According to r2SCAN+rVV10, NbMn$_{2}$S$_{6}$ (C2/m) has an incompressibility of 40 GPa.

At the HSE06+D3 level, C$_{5}$H$_{9}$NO$_{6}$S (P-1) (+1.5% uniaxial strain along [001]) shows a calculated min. direct gap of 4.687 eV, an energy difference ΔE with respect to the unstrained lattice of -0.052 meV atom⁻¹ and a uniaxial normal stress (compression negative) of 0.387 GPa.

At the PBEsol level, Zr6NO (R-3) shows a c$_{33}$ of 224.6 GPa, a c$_{44}$ of 77.77 GPa, a Poisson's ratio from the Hill-averaged bulk and shear moduli of 0.299, a longitudinal wave velocity of the polycrystalline aggregate of 5.796 km s⁻¹, a transverse acoustic velocity v$_{T}$ in polycrystalline form of 3.105 km s⁻¹ and a Debye temperature Θ$_{D}$ from the average sound velocity of 397.3 K.

At the HSE06 level, C$_{10}$H$_{10}$Br$_{2}$N$_{2}$Pd (C2/m) (-2% biaxial strain in the (100) plane) shows a calculated bandgap of 3.47 eV.

At the optPBE-vdW level, NbWRuNi$_{5}$ (Pmm2) shows a D(E) averaged from about 0.2 eV below to about 0.2 eV above E$_{F}$ of 1.251 states/eV per atom.

According to MACE-MPA-0 (machine-learned potential), VMoN$_{2}$ (Pmma) has an E$_{f}$ of -0.65 eV/atom.

At the HSE06 level, Ti$_{3}$Nb$_{3}$Pt$_{2}$ (R32) (remark: doubtful: it includes the strain energy of another functional's geometry) shows an E$_{f}$ of -0.67 eV/atom.

At the WC level, Fe$_{3}$AlGe$_{2}$ (P6/mmm) (spins ferromagnetic) shows a D(E) averaged from about 0.4 eV below to about 0.4 eV above E$_{F}$ of 0.631 states/eV per atom, a DOS spin polarization near E$_{F}$ of -54.34 % and a max. atomic spin moment m$_{s}$ of 1.447 μ_B.